First-principles data

| Formula | Space group | System | Method | Remark | Total effective activation energy Qa for diffusion parallel to the a axis by the Si antisite/vacancy defect pair at 300 °C, sum of formation and migration terms [eV] | Total effective activation energy Qa for diffusion parallel to the a axis by the Ti antisite/vacancy defect pair at 300 °C, sum of formation and migration terms [eV] |
|---|---|---|---|---|---|---|
| titanium monosilicide | Pnma, #62 | Si excess of 0.2 at.% | PBEsol + dilute-defect thermodynamics | the same calculation in r2SCAN missed its lab check on diffusion in compounds; a lower path may exist | 3.85 | 12.90 |